DFT results

r²SCAN run on orthorhombic Y12Ni5In [Immm, no. 71] finished: elastic stiffness constant C11 = 97.5 GPa, elastic stiffness constant C12 = 32.9 GPa, elastic stiffness constant C13 = 42.7 GPa, elastic stiffness constant C22 = 96.0 GPa, elastic stiffness constant C23 = 36.6 GPa, elastic stiffness constant C33 = 107 GPa